Q: What does HSE06 on r²SCAN+rVV10 geometries give for polar o-Hf₀.₅Zr₀.₅O₂ co-doped on the cation sublattice with La (3.12%) and P (3.12%) (cell relaxed to zero stress, single Hf₁₅Zr₁₅LaPO₆₄ SQS, all units switched together through Pbcm, oxygen penetrating the cation planes)?
A: The calculated band gap (at the transition state) is 5.4 eV.

Task: estimate the HSE06 on r²SCAN+rVV10 geometries result for polar o-ZrO₂ co-doped on the cation sublattice with Sr (6.25%) and Nb (12.5%) (cell relaxed to zero stress, single Zr₂₆Nb₄Sr₂O₆₄ SQS, all units switched together through Pbcm, oxygen penetrating the cation planes).
Answer: calculated band gap (at the transition state) 4.1 eV

Task: estimate the HSE06 on r²SCAN+rVV10 geometries result for wz-ZnO with Sc and compensating vacancies on 12.5% and 6.25% of the cation lattice sites, respectively (zero stress, one Zn₃₉Sc₆O₄₈ special quasirandom structure (SQS)) (remark: this method missed its lab check).
Answer: calculated band gap (counting any defect levels) 2.9 eV

Task: estimate the HSE06 on r²SCAN+rVV10 geometries result for wz-Zn₀.₆₇Mg₀.₃₃O with Zr and compensating vacancies on 4.17% and 4.17% of the cation lattice sites, respectively (zero stress, one Zn₂₈Mg₁₆Zr₂O₄₈ special quasirandom structure (SQS)) (remark: this method missed its lab check).
Answer: calculated band gap (counting any defect levels) 3.3 eV

Task: estimate the HSE06 on r²SCAN+rVV10 geometries result for rock-salt MgO with 2 Al for Mg and 2 Li for Mg in 16 formula units (lowest arrangement found, stress-free, space group P4/mmm) (remark: not checked against measurements).
Answer: calculated band gap 7.0 eV

Task: estimate the HSE06 on r²SCAN+rVV10 geometries result for wurtzite GaN with Zn on 16.7% of the cation sites and Zr on 16.7% of the cation sites ((0001) film at +2% biaxial strain, one quasi-random Ga32Zn8Zr8N48 cell, lowest unconstrained path found for polarization reversal in 48 formula units).
Answer: calculated band gap (at the transition state) 2.4 eV

Q: What does HSE06 on r²SCAN+rVV10 geometries give for Al/P co-doped tetragonal HfO₂ (P42/nmc) with 3.12% Al and 3.12% P on the cation sites (zero stress, one Hf₃₀AlPO₆₄ special quasirandom structure (SQS)) (remark: not checked against measurements; the tetragonal cell is distorted, and is tetragonal only on average)?
A: The calculated band gap (counting any defect levels) is 6.1 eV.

Q: What does HSE06 on r²SCAN+rVV10 geometries give for α-In₂Se₃-like monolayer In₂Te₃ (initialized polar with the tetrahedrally coordinated metal underneath the octahedrally coordinated one, then relaxed) (remark: not checked against measurements)?
A: The calculated band gap is 1.3 eV.

Q: What does r2SCAN give for zinc blende Al₀.₇₅Sc₀.₂₅N co-doped with 4.17% Mg and 4.17% Hf on the cation sites (zero stress, one Al₃₂Sc₁₂Hf₂Mg₂N₄₈ special quasirandom structure (SQS)) (remark: the same calculation in HSE06 missed its lab check)?
A: The calculated band gap (counting any defect levels) is 3.0 eV.

Q: What does HSE06 on r²SCAN+rVV10 geometries give for polar o-HfO₂ co-doped on the cation sublattice with Y (6.25%) and V (6.25%) (zero stress, single Hf₂₈Y₂V₂O₆₄ SQS cell, homogeneous polarization switching with polar and spacer layers interchanged) (remark: another path to the same state is lower)?
A: The calculated band gap (at the transition state) is 3.6 eV.

Q: What does DD-PBE0 on r²SCAN+rVV10 geometries give for perovskite-phase BaZrO₃ with Hf occupying 6 of the Zr sites in 8 formula units (P4/mmm, one SQS, σij = 0) (remark: not checked against measurements)?
A: The calculated band gap is 5.4 eV.

Task: estimate the rev-vdW-DF2 with spin-orbit coupling result for an anti-aligned CdCl₂ bilayer in the AbC AcB registry (stacking written from the bottom layer up, anion sites capitalized) (remark: not checked against measurements).
Answer: calculated band gap 3.6 eV